First-principles data

formula  space group  case  functional  remark  workfunction [eV]
(001)-oriented Ti2TaNb8 surface  No. 12  12.3 Å film  HSE06 hybrid DFT  -  3.7
(100)-oriented AuAgIn surface  No. 129  8.9 Å film  HSE06 hybrid DFT  doubtful  4.2
(110)-oriented Sc4ZrRu5 surface  No. 123  4.5 Å film  v2-sregTM  -  4.0
(001)-oriented TiNbGe surface  No. 139  14.2 Å film  DFT (PBEsol)  -  3.7
(001)-oriented CuTeSe surface  No. 198  12.6 Å film  BLYP  -  4.6
(10-10)-oriented KSrSb surface  No. 194  20.0 Å film  DFT (PBEsol)  -  3.7
(11-20)-oriented AuPd2InSn2 surface  No. 164  4.6 Å film  r2SCAN+SOC  -  4.6
(10-10)-oriented magnesium carbodiimide surface  No. 166  7.5 Å film  r2SCAN+rVV10  -  4.3
Nb3W  R-3m  (0001) surface, 5.6 Å film  HSE06 hybrid DFT  -  3.5
güggenite (MgCu2O3)  -  (010) surface, 4.7 Å film  DFT (PBEsol)  -  5.7
PoSbBr  No. 156  two-dimensional structure, 3 layers  HSE06+D3(BJ)  doubtful  6.8
(001)-oriented Ti5TaRu6 surface  No. 71  6.5 Å film  DFT (PBEsol)  -  4.7
ScPd5Ag2  -  (100) film, about 8 Å thick ({110} on the underlying tetragonal axes)  HSE12  -  4.5
(100)-oriented YVGe surface  No. 129  5.8 Å film  DFT-LDA  doubtful  3.8
(110)-oriented CuAlGe surface  No. 216  10.1 Å film  r2SCAN+D3(BJ)-ATM+SOC  -  4.7
(100)-oriented Zr5Cu2Al surface  No. 139  6.4 Å film  DFT (PBEsol)  -  3.8